First-principles data

With optB86b-vdW, we obtain for an anti-aligned HfS$_{2}$ bilayer with a lateral offset midway between those of AbC AcB and AbC BaC stacking (compressed along the stacking direction at 2 GPa, stacking written bottom first, anions in caps) (remark: not checked against measurements; sensitive to the choice of valence shells) a total energy (enthalpy) minus that of the AbC AcB stacking of 22.44 meV per unit cell and a d$_{int}$ (distance between the layers' facing atomic planes) of 2.879 angstrom. Calculations on the reaction Hf-O + CH3OH → Hf-OCH3 + H-O of one molecule with one Hf-O bond in amorphous phase of HfO$_{2}$ (at one 2.12 Å bond picked as typical, with the attacked Hf bonded to 6 O, and the leaving O to 4 Hf at angles of 89°, 102° and 137° to the bond, before the molecule comes) with r²SCAN+rVV10 (remark: a learned potential made the glass) yield a q$_{Bader}$(attacked Hf) of 2.63 e and a Bader charge q(O) of the leaving atom of -1.33 e. With CCSD(T)//ωB97X-D3(BJ), we obtain for the gas-phase dissociative electron attachment e⁻ + BCl2(AsH3) → BCl(AsH3) + Cl⁻ (remark: not checked against measurements; a ligand is only loosely held, with no true bond) a thermochemical reaction threshold ΔE(0 K) of 0.13 eV. Calculations on an O atom (bonded to 3 In; 3.15 Å from the defect) at an O vacancy (charge 0; the missing O was bonded to 2 In and 1 Ga; nearest metals In at 1.7 Å, In at 1.7 Å, Ga at 2.6 Å, Ga at 3.1 Å and Ga at 3.3 Å) in amorphous In-Ga mixed oxide with a molar In-to-Ga ratio of 2:1 with DFT (r2SCAN) (remark: such values missed their lab check; a learned potential made the glass; it may ionize in a larger cell) yield a ¹⁷O C_Q of 3.81 MHz and a quadrupolar asymmetry of 0.48. Calculations on the Re$_{Ta}$ defect in B-Ta$_{2}$O$_{5}$ with r²SCAN with HSE06 band edges (remark: spin-orbit coupling matters here, and is left out; less sure for a partly filled d or f shell; the host's gap is unsure) yield a (+2/+1) CTL above the VBM of 2.44 eV and a (+2/+1) CTL below the CBM of 2.30 eV. Calculations on the N$_{O}$ defect in polar orthorhombic ZrO$_{2}$ (Wyckoff 4a site, coordinated by 3 Zr and 1 O, mean neighbour distance 2.23 Å) with hybrid DFT (HSE06) (remark: a charge may not be stable; not checked against measurements) yield a PL band width W(300 K) for electron capture by the 0 state of 0.68 eV. Calculations on O-deficient, La-doped monoclinic Hf$_{0.5}$Zr$_{0.5}$O$_{2}$ (P21/c), 6.25% of cation sites holding La and 1.56% of O sites empty for charge neutrality (Hf$_{15}$Zr$_{15}$La$_{2}$O$_{63}$ SQS supercell, one configuration, matched to the polar phase's (001) plane at +2% biaxial strain, own lowest-energy orientation) with r²SCAN+rVV10 (remark: not checked against measurements) yield a relative energy with respect to the ferroelectric Pca2_1 film of -36.2 meV per formula unit. Calculations on a-InGaZnO$_{4}$ with interstitial O (at a site where it rests at charge 0 as a peroxide ion, with O bonded to In at 2.22 Å, and O bonded to Ga at 1.92 Å, Ga at 2.08 Å, In at 2.39 Å, Fermi level at the conduction band minimum, against ½O2) with hybrid DFT (HSE06) (remark: a learned potential made the glass; not checked against measurements, and a related check on crystals missed; one site in one model) yield a formation energy in charge state 0 of 1.35 eV. Calculations on tetragonal (P42/nmc) Hf0.5Zr0.5O2 with Al on 6.25% of the cation sites, compensating vacancies on 1.56% of the O sites and uncompensated vacancies on 1.56% of the O sites (stress-free, one quasi-random Hf15Zr15Al2O62 cell) with DFT (PBEsol) (remark: the same calculation in r2SCAN+rVV10 missed its lab check; the cell is held, and may deform if free; linear only in small fields; functionals disagree widely; the atoms moved further after the cell was relaxed, which leaves some stress) yield a mean strain-clamped static permittivity, electronic plus ionic of 70.2, a lowest principal static dielectric constant at constant strain of 20.4, an intermediate principal static dielectric constant (strain-clamped) of 75.8 and a largest principal low-frequency dielectric constant, clamped (fixed strain) of 114.4. With transition-state theory on r²SCAN on r²SCAN+rVV10 geometries, we obtain for one CO2 molecule in regular-density glassy SiO$_{2}$ (structure created by bond switching) (remark: not checked against measurements; the glass is a bond-switching model; uncertain by an order of magnitude or more; a real film may be far more permeable) a 5-cell median of log₁₀ permeability at 200 °C in the dilute limit, with permeability in mol·m/(m²·s·Pa) of -26.5, a 5-cell median of log₁₀ permeability at 400 °C in the dilute limit, with permeability in mol·m/(m²·s·Pa) of -23.4 and a 5-cell median of log₁₀ permeability at 900 °C in the dilute limit, with permeability in mol·m/(m²·s·Pa) of -20.1. With DFT (r2SCAN), we obtain for a free-standing 1.14 nm diameter [2-1-10] nanowire of TaN in P-6m2 (28 atoms per repeat, as Ta14N14) (remark: this method missed its lab check on elements' work functions; magnetic here, unlike the bulk, perhaps spuriously) a WF of 4.51 eV. Calculations on the reaction GeCl2(g) + Cl* → GeCl3* (insertion in a surface bond) at a surface Si atom on Cl-covered Si(110) (1.25 nm² cell) with transition-state theory on r²SCAN+rVV10 (remark: not checked against measurements; includes the strain of a crowded layer) yield a log10 of the number of barrier crossings per second per free site from the gas at 1 Torr, 400 °C of -10.8, a log10 of the number of barrier crossings per second per free site from the gas at 1 Torr, 600 °C of -8.0, a log10 of the number of barrier crossings per second per free site from the gas at 1 Torr, 800 °C of -6.2, a log10 of the number of barrier crossings per second per free site from the gas at 1 Torr, 1000 °C of -5.0, a log₁₀ of the first-order rate constant for reaction from the adsorbed state, in s⁻¹, at 400 °C of -2.6 and a log₁₀ of the first-order rate constant for reaction from the adsorbed state, in s⁻¹, at 600 °C of 0.7. With scalar-relativistic Hartree-Fock, we obtain for a pair of neutral Kr and Re atoms in vacuum (lowest electronic state found, relative to the separated-atom limit) (remark: not checked against measurements; lacks spin-orbit coupling, which matters here) a pair interaction energy at an interatomic distance of 1.8 Å of 11.48 eV, a pair interaction energy at an interatomic distance of 2 Å of 6.100 eV, a pair interaction energy at an interatomic distance of 2.2 Å of 3.505 eV, a pair interaction energy at an interatomic distance of 2.4 Å of 2.166 eV, a pair interaction energy at an interatomic distance of 2.6 Å of 1.401 eV and a pair interaction energy at an interatomic distance of 2.8 Å of 0.923 eV. With ωB97X-D3(BJ), we obtain for gaseous GeCl3(SMe)⁻ (doublet, anion of: trichloro(methanethiolato)germane) a maximum Hirshfeld N$_{α}$ − N$_{β}$ on one Cl atom of 0.21 and a Hirshfeld spin population on the methanethiolato ligand of 0.08. Calculations on wurtzite ZnO with Cd on 33.3% of the cation sites (stress-free, one quasi-random Zn32Cd16O48 cell, single domain) with r²SCAN+rVV10 yield an electronic (clamped-ion) part of the piezoelectric coefficient e33 of -0.66 C m⁻², an e33, ionic part of 2.14 C m⁻² and an elastic constant C33 without internal-strain relaxation of 272 GPa. Calculations on thermal ALD of MoSi2 on Si-terminated tetragonal MoSi2(112) from Mo(N(CH3)2)4, then SiHCl3, then H2 (doses: 10 Pa for 2 s then 100 Pa for 10 s then 100 Pa for 10 s, with 5 s purges) with a mean-field microkinetic model on RPBE//rev-vdW-DF2 (worse than guessing on published processes) (remark: this model missed its lab check; growth from the precursor alone may be false; the model has no sink for the precursor's carbon, so any that stays limits growth; no growth of MoSi2; that may be false, as this functional puts deposition too far uphill) yield a net Mo atom uptake per ALD cycle at 100 °C of 0.00 atoms/nm², a net Si atom uptake per ALD cycle at 100 °C of 0.00 atoms/nm², a net Mo atom uptake per ALD cycle at 200 °C of 0.00 atoms/nm², a net Si atom uptake per ALD cycle at 200 °C of 0.00 atoms/nm², a net Mo atom uptake per ALD cycle at 300 °C of 0.00 atoms/nm² and a net Si atom uptake per ALD cycle at 300 °C of 0.00 atoms/nm².